{"compound": "α-AlF3(01-12) at the hexacoordinated surface site", "system": "reaction Al(NH3)* + 3 F* → Al vacancy + AlF3(NH3)(g) at a top Al atom (originally bonded to 6 F), surface unit cell of 1.92 nm²", "method": "ωB97M-V//r2SCAN+rVV10", "remark": "not checked against measurements; a state may be metastable", "desorption energy of the volatile etch product [eV]": 5.54}
{"compound": "Cl-terminated m-HfO2(-111) (9.2 Cl nm⁻²)", "system": "reaction Hf(OH)3* + Cl* → Hf vacancy + HfCl(OH)3(g) at a top Hf atom (originally bonded to 4 O and 3 Cl), surface unit cell of 1.31 nm²", "method": "rev-vdW-DF2//r2SCAN+rVV10", "remark": "not checked against measurements; a state may be metastable; includes the strain of a crowded layer; may include a rearrangement of the surface", "desorption energy of the volatile etch product [eV]": 3.02}
{"compound": "m-ZrO2(-111) fluorinated to 18.0 F per nm²", "system": "reaction ZrI* + 3 F* → Zr vacancy + ZrF3I(g) at a top Zr atom (originally bonded to 6 F; already out on the surface, 6.4 Å from its lattice site), on a reconstructed surface, cell area 1.33 nm²", "method": "RPBE//r2SCAN+rVV10", "remark": "not checked against measurements; the surface has many rebuilt forms, and lower ones may exist; the surface is metastable, as it has a lower form", "desorption energy of the volatile etch product [eV]": 0.76}
{"compound": "amorphous HfF4", "system": "reaction Hf(Me2amd)3* + F* → Hf vacancy + HfF(Me2amd)3(g) (Me2amd = N,N'-dimethylacetamidinate) at a top Hf atom (originally bonded to 6 F), 1.39 nm² cell", "method": "rev-vdW-DF2//r2SCAN+rVV10", "remark": "not checked against measurements; a state may be metastable; one site of one small amorphous model", "desorption energy of the volatile etch product [eV]": 2.41}
{"compound": "MgF2(110)", "system": "reaction Mg(OiPr)2* → Mg vacancy + Mg(OiPr)2(g) at a top Mg atom (originally bonded to 5 F), 1.58 nm² cell", "method": "HSE06-D3(BJ)//r2SCAN+rVV10", "remark": "not checked against measurements; a state may be metastable", "desorption energy of the volatile etch product [eV]": 5.80}
{"compound": "fluorinated rutile SnO2(110) surface with F coverage of 9.3 nm⁻²", "system": "reaction Sn(C2H5)2* + 2 F* → Sn vacancy + SnF2(C2H5)2(g) at a top Sn atom (originally bonded to 5 O and 1 F), surface unit cell of 1.29 nm²", "method": "RPBE//r2SCAN+rVV10", "remark": "not checked against measurements; a state may be metastable; sensitive to the slab's thickness", "desorption energy of the volatile etch product [eV]": 0.90}